DFT results

Compound & Symmetry & Functional & Atomic volume [Å³ per atom] \\
\hline
zinc-blende GaSb & - & PBE & 30.0 \\
SrCaHfSnO6 & No. 82 & PBEsol & 13.0 \\